Simulation summary

Formula & Space group & System & Functional & Calculated energy gap [eV] \\
\hline
MgScTi$_{4}$Ni$_{6}$ & I4/mmm, no. 139 & uniaxial strain ∥ [110]: -1.6% & mBEEF & 0.00 \\
Ba$_{2}$Sc$_{2}$O$_{5}$ & P4/mmm, no. 123 & - & MN12-SX & 2.54 \\
Sc2YAlN4 & Cm & - & DFT-PBEsol & 0.29 \\
RbCaLuF6 & P-6 & - & PBE0-1/3 & 11.21 \\
C$_{14}$H$_{14}$N$_{4}$O$_{6}$ & P-1, no. 2 & +3% uniaxial deformation along [100], cell otherwise fixed & HISS & 4.25 \\
GaLuO$_{3}$ & R3m, no. 160 & same cell size and shape as GaInO$_{3}$ & SCAN & 2.04 \\
CuMnO$_{2}$ & P-1, no. 2 & uniaxial strain ∥ [100]: +2% & TPSSh & 1.58 \\
FePd$_{8}$Cu$_{2}$ & C2/m, no. 12 & -1% equibiaxial strain in (001) & DFT-HSE06 & 0.00 \\